Computed values

LAK on r²SCAN geometries gives AlP (F-43m) with Te on 1.56% of the P sites (3.8×10²⁰ cm⁻³) (periodic array of neutral dopants, at the undoped r2SCAN lattice, no spin-orbit coupling) (remark: not checked against measurements) a number of free electrons donated by each dopant atom of 1.

LAK on r²SCAN geometries gives F-43m GaP with [S_P] = 1.5×10²¹ cm⁻³ (6.25% of P sites) (periodically doped with neutral impurities, r2SCAN cell parameters from before doping, excluding SOC) (remark: not checked against measurements) a number of free electrons donated by each dopant atom of 1.

TASK on r²SCAN geometries predicts that F-43m ZnTe with [Al_Zn] = 1.1×10²¹ cm⁻³ (6.25% of Zn sites) (neutral dopant repeated periodically, cell clamped at the dopant-free r2SCAN+rVV10 lattice, SO coupling ignored) (remark: not checked against measurements) has a number of free electrons donated by each dopant atom of 1.

TASK on r²SCAN geometries predicts that wurtzite CdSe (P6₃mc) in which 2.78% of the Se sites hold I, a dopant density of 4.9×10²⁰ cm⁻³ (neutral dopant repeated periodically, cell clamped at the dopant-free r2SCAN+rVV10 lattice, SO coupling ignored) (remark: not checked against measurements) has a number of free electrons donated by each dopant atom of 1.

r²SCAN predicts that rhombohedral (R3m) InGaZnO₄ in which 4% of the Zn is replaced by Ti ([Ti] = 4.9×10²⁰ cm⁻³) (crystalline, Ga and Zn in distinct layers, ordered neutral dopants, lattice constants fixed at pristine r2SCAN values, SOC neglected) (remark: not checked against measurements) has a number of free electrons donated by each dopant atom of 2.

HSE06 on r²SCAN geometries predicts that Te-doped GaAlAs₂ (P-4m2, 1.4×10²¹ cm⁻³, 6.25% of As sites substituted) (non-SOC calculation, ordered alloy host at its undoped r2SCAN lattice constants, periodic neutral impurity array) (remark: not checked against measurements) has a number of free electrons donated by each dopant atom of 1 and a computed forbidden energy gap of the dopant-free host of 1.824 eV.

LAK on r²SCAN geometries predicts that lanthanum-doped cubic-phase SrTiO₃ (Pm-3m) (La on 3.7% of Sr sites, 6.2×10²⁰ La atoms per cm³) (periodically doped with neutral impurities, r2SCAN cell parameters from before doping, excluding SOC) (remark: not checked against measurements; forms that distort the whole host were lower) has a number of free electrons donated by each dopant atom of 1.

LAK on r²SCAN geometries predicts that P-doped In₂O₃ (Ia-3, 6.25% of In sites substituted, 1.9×10²¹ cm⁻³) (neutral dopant in a periodic supercell, site coordinated by 6 O, undoped r2SCAN lattice parameters, site symmetry 2, without SOC) (remark: not checked against measurements; the host is distorted throughout the cell; one dopant per cell can't show mixed charge states) has a number of free electrons donated by each dopant atom of 2.

r²SCAN gives AlN:O (P6_3mc, N_O = 6.7×10²⁰ cm⁻³, substitutional on 1.39% of the N sublattice) (periodically doped with neutral impurities, r2SCAN cell parameters from before doping, excluding SOC) (remark: not checked against measurements; one dopant per cell can't show mixed charge states) a number of free electrons donated by each dopant atom of 1.

LAK on r²SCAN geometries predicts that cubic ZnS (F-43m) with Br on 1.56% of the S sites (4.0×10²⁰ cm⁻³) (periodic array of neutral dopants, at the undoped r2SCAN lattice, no spin-orbit coupling) (remark: not checked against measurements) has a number of free electrons donated by each dopant atom of 1.

HSE06 on r²SCAN geometries gives SrTiO₃ in the cubic Pm-3m structure with 12.5% of the Sr atoms replaced by Y (2.1×10²¹ cm⁻³) (periodically doped with neutral impurities, r2SCAN cell parameters from before doping, excluding SOC) (remark: not checked against measurements; forms that distort the whole host were lower) a number of free electrons donated by each dopant atom of 1.

HSE06 on r²SCAN geometries gives SrTiO₃ in the cubic Pm-3m structure with 2.08% of the O atoms replaced by F (1.0×10²¹ cm⁻³) (periodically doped with neutral impurities, r2SCAN cell parameters from before doping, excluding SOC) (remark: not checked against measurements; forms that distort the whole host were lower) a number of free electrons donated by each dopant atom of 1.

r²SCAN gives chlorine-doped cubic-phase SrTiO₃ (Pm-3m) (Cl on 1.23% of O sites, 6.2×10²⁰ Cl atoms per cm³) (periodically doped with neutral impurities, r2SCAN cell parameters from before doping, excluding SOC) (remark: not checked against measurements; forms that distort the whole host were lower) a number of free electrons donated by each dopant atom of 1.

r²SCAN predicts that CdTe (F-43m) with Br on 1.56% of the Te sites (2.3×10²⁰ cm⁻³) (periodic array of neutral dopants, at the undoped r2SCAN+rVV10 lattice, no spin-orbit coupling) (remark: not checked against measurements) has a number of free electrons donated by each dopant atom of 1.

LAK on r²SCAN geometries gives BAs (F-43m) with Te on 1.56% of the As sites (5.7×10²⁰ cm⁻³) (periodic array of neutral dopants, at the undoped r2SCAN lattice, no spin-orbit coupling) (remark: not checked against measurements) a number of free electrons donated by each dopant atom of 1.

r²SCAN predicts that cubic SrTiO3 (Pm-3m) with H on 2.08% of the O sites (1.0×10²¹ cm⁻³) (periodic array of neutral dopants, at the undoped r2SCAN lattice, no spin-orbit coupling) (remark: not checked against measurements) has a number of free electrons donated by each dopant atom of 1.

TASK on r²SCAN geometries gives Pmc21 MgZnO₂ doped with 1.3×10^21 cm^-3 Si on Mg sites (6.25% substitution) (non-SOC calculation, ordered alloy host at its undoped r2SCAN lattice constants, periodic neutral impurity array) (remark: not checked against measurements) a number of free electrons donated by each dopant atom of 2.

TASK on r²SCAN geometries gives tin-doped Ga₂O₃ in the α (R-3c) phase (Sn on 6.25% of Ga sites, 2.6×10²¹ Sn atoms per cm³) (periodically doped with neutral impurities, r2SCAN cell parameters from before doping, excluding SOC) (remark: not checked against measurements) a number of free electrons donated by each dopant atom of 1.

LAK on r²SCAN geometries predicts that InN:Ge (P6_3mc, N_Ge = 4.5×10²⁰ cm⁻³, substitutional on 1.39% of the In sublattice) (periodically doped with neutral impurities, r2SCAN cell parameters from before doping, excluding SOC) (remark: not checked against measurements) has a number of free electrons donated by each dopant atom of 1.

TASK on r²SCAN geometries gives InAlP₂ (P-4m2) with 3.12% of the P sites occupied by Te (6.8×10²⁰ cm⁻³) (non-SOC calculation, ordered alloy host at its undoped r2SCAN lattice constants, periodic neutral impurity array) (remark: not checked against measurements) a number of free electrons donated by each dopant atom of 1.

TASK on r²SCAN geometries gives Si3Ge (P-4m2) with P on 0.521% of the Si sites (1.9×10²⁰ cm⁻³) (ordered alloy, periodic array of neutral dopants, site beside 4 Si, at the undoped r2SCAN lattice, site symmetry -42m, no spin-orbit coupling) (remark: not checked against measurements; another form is close in energy, and other methods may prefer it) a number of free electrons donated by each dopant atom of 1.

TASK on r²SCAN geometries predicts that Zn₂SnO₄ (P₄₁₂₂) doped with 1.5×10^21 cm^-3 Al on Zn sites (6.25% substitution) (neutral dopant in a periodic supercell, site coordinated by 6 O, undoped r2SCAN lattice parameters, site symmetry 2, without SOC) (remark: not checked against measurements) has a number of free electrons donated by each dopant atom of 1.